DFT results

| formula | case | functional | remark | result |
|---|---|---|---|---|
| Cu(100), with half a layer of Cl in fourfold hollows (c(2×2)) versus amorphous HfO2 with 6.7 OH per nm² | initial uptake of MoO2Cl2 with no inhibitor, precursor at 10 Pa | transition-state theory on rev-vdW-DF2//r2SCAN+rVV10 (no better than guessing on published processes) | this method missed its lab check on sticking probabilities; first steps on ideal surfaces, not a film's selectivity; one patch of a glass that a learned potential made; the limits are for a further step that takes 1 s or no time; this approach missed its lab check on selectivity; uptake on Cl-covered Cu is rough | lower limit of the decadic logarithm of the Cl-covered Cu/HfO2 uptake rate ratio at 250 °C -22.3; lower limit of the decadic logarithm of the Cl-covered Cu/HfO2 uptake rate ratio at 400 °C -20.9; lower limit of the decadic logarithm of the Cl-covered Cu/HfO2 uptake rate ratio at 550 °C -19.6; upper limit of the decadic logarithm of the Cl-covered Cu/HfO2 uptake rate ratio at 250 °C -10.8; upper limit of the decadic logarithm of the Cl-covered Cu/HfO2 uptake rate ratio at 400 °C -9.4; upper limit of the decadic logarithm of the Cl-covered Cu/HfO2 uptake rate ratio at 550 °C -8.1 |
| bare W(110) | reaction Hf(NMe2)4 → C8H23HfN4* + H* (by C-H scission; Hf(NMe2)4 = tetrakis(dimethylamido)hafnium) at a full inhibitor layer of dichlorodimethylsilane (bound by SiMe2Cl2 → SiC2H6* + 2 Cl*; 2.0 per nm²), 1.48 nm² cell | r2SCAN+rVV10 | the inhibitors move aside, over an unknown barrier | reacting C-H distance at the transition state 1.65 Å; reacting H-W distance at the transition state 1.83 Å; reacting C-W distance at the transition state 2.70 Å |